{"formula": "Ti₅Mo₂", "sg": "I4/mmm", "xc": "PBEsol", "lowest optical phonon at the zone centre (negative if imaginary) [cm⁻¹]": 80.12}
{"formula": "Be₃PbS₄", "sg": "P4̄3m", "xc": "PBEsol", "lowest optical phonon at the zone centre (negative if imaginary) [cm⁻¹]": 89.68, "mean electronic relative permittivity": 7.779, "long-wavelength refractive index (mean over directions)": 2.789, "birefringence (extraordinary less ordinary index)": 0.000}